r²SCAN gives a neutral vacancy on the cesium sublattice (V_Cs) (site 1 of 2) in Cs3As2Cl9 [P-3m1] (28-atom cell, from the pure elements) an E_f of 5.23 eV.